Simulation summary

Compound  Space group  System  Theory  Remark  Electron affinity [eV]  experiment
(11-20) Sr2Ag2PBi surface  P3m1  9.3 Å film  HISS  -  2.91  -
CaYO2Cl  C2/m  (010) surface, 5.9 Å film  r2SCAN  -  1.24  -
cadmium chloride  R-3m  ultrathin sheet, 5 layers  LDA  -  4.80  -
alpha-tin monoxide  -  ultrathin sheet, 2 layers  LDA  -  3.95  SnO (P4/nmm): electron affinity = 3.8 eV (printed film about 4 nm thick, UPS)
CaPS3  -  germanium substituting for phosphorus (GeP) in a sheet, 1 in 6  PBEsol  doubtful: the cell's symmetry or starting geometry may have kept it from a lower structure  6.49  -
(010) ordered Ga0.6Al0.4P0.2As0.8 surface  Cm  4.0 Å film  r²SCAN+D3(BJ)-ATM  -  3.61  -
SnTeS4  Pmn21  sheet, 2 layers  rVV10  -  5.48  -
(001) wolframite indium tantalate surface  P2/c  5.2 Å film  TPSS  -  3.90  -
(010) Cs2BeO2 surface  C2/m  5.9 Å film  HSE06  -  0.81  -
(100) SrAuP surface  Immm  4.3 Å film  SOGGA  -  3.09  -
(010) Pb2CdSe2Te surface  Immm  6.1 Å film  r2SCAN  -  3.68  -
LiCaAs  P4/nmm  (001) surface, 13.7 Å film  r2SCAN  -  1.35  -
InGaSTe  R3m  sheet, 1 layer  LDA  doubtful  4.80  -
(11-20) β-strontium cyanamide surface  R-3m  3.9 Å film  r2SCAN  -  1.43  -
(010) AgTl2CrCl6 surface  C2/m  6.9 Å film  PBEsol  -  5.17  -
In2AlAs2Sb  I-4m2  (100) surface, 4.3 Å film  PBEsol  -  3.80  -